F_i in a-In-Ga-Zn-O (In:Ga:Zn = 1:4:1), at a site where it rests at charge -1 as a fluoride ion, with F bonded to Ga at 1.95 Å, In at 2.33 Å, In at 2.38 Å, Fermi level at the conduction band minimum, against ½F2 | hybrid DFT (HSE06) (remark: a learned potential made the glass; not checked against measurements; one site in one model) | E_form, charge state -1 -3.74 eV
CCHCHC(C)C(ads) on Ir(211) | r²SCAN+rVV10//rev-vdW-DF2 (remark: the same calculation in rev-vdW-DF2 missed its lab check) | formation energy relative to CH4(g) and H2(g) 7.08 eV